Mg6AsP2Br3 (R32) was studied in PBEsol, where its density ρ equals 2.926 g/cm^3, its mean nearest-neighbour distance equals 2.641 Å, its a-axis lattice constant equals 7.988 Å, its unit-cell edge length c equals 16.09 Å, its mean bond length at the P site for 5-fold coordination equals 2.643 Å and its mean bond length at the As site for 5-fold coordination equals 2.726 Å. Within PBEsol, cubic AlV₂Re (Fm3̄m, no. 225) is found to have a density ρ of 9.623 g/cm^3, a mean nearest-neighbour distance of 2.604 Å, an a-axis lattice constant of 6.014 Å, a mean bond length at the Re site for 8-fold coordination of 2.604 Å and a mean bond length at the V site for 8-fold coordination of 2.604 Å.